Simulation summary

Formula; Space group; Case; Method; Result
trigonal GaAl₃AsBi₃; P3m1, no. 156; -; SCAN+rVV10; density of states within about 0.2 eV of the Fermi level 0.059 states/eV per atom
Heusler GaCo₂Fe; -; -; r²SCAN+SOC; "density of states within about 0.2 eV of the Fermi level 0.408 states/eV per atom; largest spin moment on one atom 2.926 μB; largest orbital moment on one atom, in size 0.041 μB"
monoclinic InCu₅; C2/m, no. 12; -; mBEEF; density of states within about 0.2 eV of the Fermi level 0.302 states/eV per atom
InAl3N2As2; P3m1; -0.5% biaxial strain in the (11-20) plane; DFT (PBEsol); "density of states within about 0.2 eV of the Fermi level 0.083 states/eV per atom; energy relative to the unstrained cell 0.493 meV/atom; mean in-plane stress, positive in tension -0.854 GPa"
ZrNi4Ag; F-43m; -; HSE06 hybrid DFT; density of states within about 0.2 eV of the Fermi level 0.388 states/eV per atom
cubic NiCuH₃; Pm-3m, no. 221; on the lattice of LiNiH3; DFT (PBEsol); "density of states within about 0.2 eV of the Fermi level 0.152 states/eV per atom; largest spin moment on one atom 0.000 μB"
tetragonal ZnVZr₂; P4/mmm, no. 123; -; DFT (PBEsol); "density of states within about 0.2 eV of the Fermi level 1.329 states/eV per atom; mean Fermi velocity 2.679 10⁵ m/s; shear modulus (Hill average) 32.58 GPa; Young's modulus (Hill average) 89.54 GPa; elastic constant C11 149.5 GPa; elastic constant C12 124.8 GPa"
tetragonal AgCoSc₂; P4/mmm, no. 123; -; HSE06 hybrid DFT; "density of states within about 0.2 eV of the Fermi level 0.467 states/eV per atom; spin polarisation near the Fermi level 20.12 %; largest spin moment on one atom 1.774 μB"